First-principles data

| crystal | symmetry | system | theory | remark | result |
|---|---|---|---|---|---|
| Ba2Pt4Ga3Sb | C222 | Y substituting for Ba, 1 in 6 | PBEsol | - | density of electronic states g(E) within roughly 0.4 eV on either side of the Fermi level 0.431 states/eV per atom |
| Au6AgIn2Sb | Cm, monoclinic | - | AM05 | - | density of electronic states g(E) within roughly 0.4 eV on either side of the Fermi level 0.293 states/eV per atom |
| MgScAu4Al2 | R-3m, rhombohedral | neutral Al(Au) (next to 4 Al, 6 Au, 3 Mg and 1 Sc), 32-site supercell | HSE06 | - | density of electronic states g(E) within roughly 0.4 eV on either side of the Fermi level 0.304 states/eV per atom |
| Cr2Ru | Fd-3m, cubic | neutral Cr(Ru), 24-site supercell | PBEsol | - | density of electronic states g(E) within roughly 0.4 eV on either side of the Fermi level 0.943 states/eV per atom |
| BaCd2 | Imma, orthorhombic | La(Ba), 1-in-8 replacement | HSEsol | - | density of electronic states g(E) within roughly 0.4 eV on either side of the Fermi level 0.659 states/eV per atom |
| RuCu3Al8 | Pm-3m, cubic | Zn(Cu), 1-in-6 replacement | HSE06 | - | density of electronic states g(E) within roughly 0.4 eV on either side of the Fermi level 0.338 states/eV per atom |
| Nb5Si3 | P63/mcm | W substituting for Si, 5.56% W | PBEsol | - | density of electronic states g(E) within roughly 0.4 eV on either side of the Fermi level 0.657 states/eV per atom |
| LaYNi2Ge4 | C2, monoclinic | Sb(Ge) (site 1 of 4), 1-in-16 replacement | LDA | - | density of electronic states g(E) within roughly 0.4 eV on either side of the Fermi level 0.432 states/eV per atom |
| Hf6Rh8NiPt | I4/mmm, tetragonal | - | PBEsol | - | density of electronic states g(E) within roughly 0.4 eV on either side of the Fermi level 0.531 states/eV per atom; energy relative to the composition-weighted average of Hf3Rh4Ni and Hf3Rh4Pt in their P4/mmm forms -15.65 meV atom⁻¹ |
| PtZn3 | C2/m | - | AM05 | - | density of electronic states g(E) within roughly 0.4 eV on either side of the Fermi level 0.280 states/eV per atom |
| Pd7SeTe8 | Cm, monoclinic | long dopant–dopant distance | HSE06 | - | density of electronic states g(E) within roughly 0.4 eV on either side of the Fermi level 0.463 states/eV per atom |
| Ag2CuTiS4 | I-42m | neutral Ag vacancy, 40-atom cell | r²SCAN+D3(BJ)-ATM | doubtful: the average over energy may be far from the value at the Fermi level itself, and can even change the other way | density of electronic states g(E) within roughly 0.4 eV on either side of the Fermi level 0.589 states/eV per atom |
| HfTa3Nb2N6 | P3m1, trigonal | neutral V(Nb) (site 2 of 2), 48-site supercell | BEEF-vdW | - | density of electronic states g(E) within roughly 0.4 eV on either side of the Fermi level 0.283 states/eV per atom |
| SrMo2Si2C | P4/mmm | N substituting for C, 1 in 4 | vdW-DF3-opt2 | - | density of electronic states g(E) within roughly 0.4 eV on either side of the Fermi level 0.511 states/eV per atom |
| SrMg2Ag2Sn2 | R-3m, rhombohedral | - | HISS | - | density of electronic states g(E) within roughly 0.4 eV on either side of the Fermi level 0.199 states/eV per atom |
| α′-Ag3In | - | - | HSEsol | - | density of electronic states g(E) within roughly 0.4 eV on either side of the Fermi level 0.251 states/eV per atom |
| NbW4 | I4/m, tetragonal | - | r2SCAN | - | density of electronic states g(E) within roughly 0.4 eV on either side of the Fermi level 0.380 states/eV per atom |
| TaNi2Au | Fmmm, orthorhombic | - | HSE06 | - | density of electronic states g(E) within roughly 0.4 eV on either side of the Fermi level 0.489 states/eV per atom; Hill-averaged shear modulus GH 72.85 GPa; Young's modulus (Voigt–Reuss–Hill average) 197.4 GPa; Poisson's ratio (Hill) 0.355; polycrystalline longitudinal sound velocity 4.639 km/s; shear sound speed (polycrystalline) 2.201 km/s |
| CsCl-type TiRu | - | Ag(Ti), 1-in-16 replacement | MS-PBEl | - | density of electronic states g(E) within roughly 0.4 eV on either side of the Fermi level 0.336 states/eV per atom |
| Mg3Pt12Ge | P4/mmm, tetragonal | - | HSE06 | - | density of electronic states g(E) within roughly 0.4 eV on either side of the Fermi level 0.558 states/eV per atom |
| Ti3HfCN3 | Amm2, orthorhombic | - | HSE06 | - | density of electronic states g(E) within roughly 0.4 eV on either side of the Fermi level 0.281 states/eV per atom |
| Ca2Ir5B4 | Fmmm, orthorhombic | Ni(Ir) (site 3 of 3), 1-in-15 replacement | r2SCAN | - | density of electronic states g(E) within roughly 0.4 eV on either side of the Fermi level 0.263 states/eV per atom |
| PdCuAg6 | Fmmm, orthorhombic | - | LDA | doubtful | density of electronic states g(E) within roughly 0.4 eV on either side of the Fermi level 0.321 states/eV per atom |
| HfTiBi | Pnma, orthorhombic | - | HSE06 | - | density of electronic states g(E) within roughly 0.4 eV on either side of the Fermi level 0.499 states/eV per atom |
| Sc4PdGa3 | Pmm2, orthorhombic | - | rev-vdW-DF2 | - | density of electronic states g(E) within roughly 0.4 eV on either side of the Fermi level 0.811 states/eV per atom |
| ScZr2Fe | P4mm | Ta substituting for Zr (13-fold site), 1 in 16 | MS-B86bl | - | density of electronic states g(E) within roughly 0.4 eV on either side of the Fermi level 0.858 states/eV per atom |
| InGaSb2 | C222 | - | HSE06 | - | density of electronic states g(E) within roughly 0.4 eV on either side of the Fermi level 0.365 states/eV per atom |
| Pt5Cu3 | R-3m, rhombohedral | neutral V(Pt) (site 2 of 3), 32-site supercell | PBEsol | - | density of electronic states g(E) within roughly 0.4 eV on either side of the Fermi level 0.726 states/eV per atom |
| ScZrAuZn | P4mm, tetragonal | Y(Zr), 1-in-8 replacement | optPBE-vdW | - | density of electronic states g(E) within roughly 0.4 eV on either side of the Fermi level 0.873 states/eV per atom |
| YPt2Ge | P63/mmc | Ni substituting for Pt, 1 in 16 | r²SCAN+rVV10 | - | density of electronic states g(E) within roughly 0.4 eV on either side of the Fermi level 0.373 states/eV per atom |
| Ba2SrInO | P4/mmm, tetragonal | neutral V(In), 40-site supercell | HSE03 | - | density of electronic states g(E) within roughly 0.4 eV on either side of the Fermi level 0.498 states/eV per atom |
| Ba2InTe4 | P21/m, monoclinic | neutral Te(In), 28-site supercell | BEEF-vdW | doubtful: the cells may differ in a second way, such as a distortion that only some of them made, so their differences needn't come from the stated change | density of electronic states g(E) within roughly 0.4 eV on either side of the Fermi level 0.124 states/eV per atom |